Calculated properties

When orthorhombic titanium silicide (Ti$_{5}$Si) [Cmmm] is calculated with r2SCAN+SOC, the formation energy per atom is -0.29 eV per atom.
When alpha-cristobalite SiO2 [P41212] (+2% biaxial strain in the (110) plane, other dimensions held) is calculated with Tersoff (force field), the strain energy is 3.818 meV atom⁻¹ and the mean in-plane stress (negative in compression) is 2.024 GPa.
We ran GGA-PBEsol on SrZn2AgGa [I4mm] (on the lattice of SrZn2InGa) and found that its mean density of states in a window of roughly ±0.2 eV centred on E$_{F}$ is 0.521 states/eV per atom, its polarization-averaged intraband plasma energy is 5.559 eV, its in-plane Drude plasma frequency is 5.612 eV, its intraband plasma energy for polarisation parallel to the c axis is 5.451 eV, its ρ$_{0λ}$ averaged over transport directions is 11.93 10⁻¹⁶ Ω m² and its ab-plane ρ × λ is 10.88 10⁻¹⁶ Ω m².
We ran GGA-PBEsol on orthorhombic strontium zinc oxide (Sr$_{2}$ZnO$_{3}$) [Imm2] and found that its bulk modulus is 93 GPa.
We ran MACE-MPA-0 (machine-learned potential) on tetragonal lead titanium hafnium oxide (Pb$_{2}$TiHfO$_{6}$) [P4mm] and found that its formation energy per atom is -2.58 eV per atom.
When rhombohedral strontium zirconium nitride (SrZrN$_{2}$) [R$\bar{3}$m] is calculated with r²SCAN, the formation energy per atom is -1.57 eV per atom.
We ran r2SCAN+rVV10 on orthorhombic ZrSSe [Pmn2$_{1}$] (using the TiSSe cell parameters) (remark: without LO-TO splitting) and found that its ω$_{max}$(Γ) is 372 1/cm.
When tetragonal GaAl$_{4}$As$_{2}$Bi$_{3}$ [I$\bar{4}$m2] is calculated with TM, the mean atomic volume is 27.7 Å³ per atom.
When monoclinic Ag$_{2}$HfBr$_{2}$Cl$_{4}$ [C2/m] is calculated with r2SCAN+rVV10, the mean atomic volume is 26.4 Å³ per atom.
We ran PET-OMat-S (machine-learned potential) on rhombohedral intermetallic ScPdCuNi$_{3}$ [R3m] and found that its formation energy per atom is -0.37 eV per atom.
We ran HSE on BaFe2PAs [I4mm] (-1.5% uniaxial strain along [100]) and found that its mean density of states in a window of roughly ±0.2 eV centred on E$_{F}$ is 0.320 states/eV per atom.
We ran MS-PBEl on trigonal intermetallic MgYAu$_{2}$Cd$_{2}$ [P$\bar{3}$m1] (ε$_{biax}$ = +1% in the (0001) plane) and found that its mean density of states in a window of roughly ±0.2 eV centred on E$_{F}$ is 0.452 states/eV per atom, its strain energy is 2.827 meV atom⁻¹ and its mean in-plane stress (negative in compression) is 2.006 GPa.
We ran DFT-LDA on monoclinic Pb$_{4}$Te$_{2}$BrCl$_{3}$ [Cm] and found that its maximum zone-centre vibrational frequency of the computational cell is 174.0 1/cm.
We ran r²SCAN on orthorhombic intermetallic CaCuAg [Imma] and found that its mean density of states in a window of roughly ±0.2 eV centred on E$_{F}$ is 0.547 states/eV per atom, its polarization-averaged intraband plasma energy is 4.925 eV and its ρ$_{0λ}$ averaged over transport directions is 13.12 10⁻¹⁶ Ω m².
When cubic intermetallic MgHfAu$_{2}$ [Fm$\bar{3}$m] is calculated with WC, the mean density of states in a window of roughly ±0.2 eV centred on E$_{F}$ is 0.495 states/eV per atom and the mean Fermi velocity ⟨v$_{F}$⟩ is 6.626 10⁵ m/s.
We ran HSEsol on tetragonal zirconium nickel phosphide (ZrNi$_{2}$P$_{2}$) [I4/mmm] and found that its mean atomic volume is 12.5 Å³ per atom.
We ran r²SCAN on tetragonal intermetallic TiTa$_{2}$Nb$_{3}$ [P4/mmm] and found that its a-axis length is 3.300 Å, its lattice constant c is 9.838 Å, its density ρ is 10.67 g cm⁻³, its mean nearest-neighbor separation is 2.842 Å, its shortest Nb–neighbor distance in the first coordination shell is 2.832 Å and its maximum distance from Nb to its first-shell neighbors is 2.866 Å.
When orthorhombic copper vanadium oxide (CuVO$_{3}$) [Cmcm] is calculated with DFT-LDA, the computed VBM–CBM gap is 0.00 eV.
We ran HSE on cubic intermetallic La$_{3}$CoSn [Pm$\bar{3}$m] ((111) in-plane biaxial strain of +1.6%, no out-of-plane cell relaxation) and found that its computed VBM–CBM gap is 0.00 eV.
We ran DFT-LDA on trigonal SrNiSeO$_{6}$ [P312] and found that its mean atomic volume is 11.8 Å³ per atom.
When orthorhombic intermetallic MnCo$_{2}$Pb$_{3}$ [Cmmm] is calculated with HSEsol, the lowest zone-centre optic mode frequency (negative when imaginary) is 54.19 1/cm.
When tetragonal La$_{2}$Ru$_{2}$GeSi [P4mm] (external pressure of 8 GPa) is calculated with DFT-LDA, the computed VBM–CBM gap is 0.00 eV.
When cubic zinc zirconium oxide (Zn$_{2}$ZrO$_{4}$) [Fd$\bar{3}$m] is calculated with r²SCAN, the formation energy per atom is -2.37 eV per atom.
When trigonal cadmium zinc telluride (Cd$_{2}$ZnTe$_{3}$) [P3m1] is calculated with Stillinger-Weber (force field), the lowest zone-centre optic mode frequency (negative when imaginary) is 43.18 1/cm.